DFT results

[r²SCAN+D3(BJ)-ATM] InGa3Al2P6 (C2, No. 5): harmonic mean of the directional hole effective masses = 0.272 mₑ
[mBJ] In2GaAl3SbAs5 (Cm, No. 8): harmonic mean of the directional hole effective masses = 0.216 mₑ
[r²SCAN+D3(BJ)] tellurobismuthite (bismuth(III) telluride), isolated sheet, 2-layer (remark: doubtful): harmonic mean of the directional hole effective masses = 2.951 mₑ
[PW91] CsPbBrCl2 (P4/mmm, No. 123): harmonic mean of the directional hole effective masses = 0.187 mₑ
[DFT-PBE] ilmenite cadmium metastannate (remark: doubtful): harmonic mean of the directional hole effective masses = 2.631 mₑ
[DFT (r2SCAN)] Na2TaNbO6 (R3, No. 146) (remark: doubtful): harmonic mean of the directional hole effective masses = 4.375 mₑ
[BLYP] MgCd4ZnSe6 (Pm, No. 6): harmonic mean of the directional hole effective masses = 0.284 mₑ
[DFT (LDA)] GeSnSiN4 (I212121) (remark: doubtful): harmonic mean of the directional hole effective masses = 1.812 mₑ
[DFT (LDA)] β-gallium(II) sulfide (P63/mmc, No. 194), isolated sheet, 2-layer (remark: doubtful): harmonic mean of the directional hole effective masses = 4.084 mₑ
[optB88-vdW] Sc5InN6 (C2/m, No. 12): harmonic mean of the directional hole effective masses = 0.382 mₑ
[vdW-DF] CsRbLiInCl6 (R3m, No. 160): harmonic mean of the directional hole effective masses = 1.895 mₑ, formation energy referenced to the R-3m phases of Cs2LiInCl6 and Rb2LiInCl6 = 1.556 meV atom⁻¹
[DFT-PBE] GeHfN2O (Cm, No. 8) (remark: doubtful): harmonic mean of the directional hole effective masses = 2.146 mₑ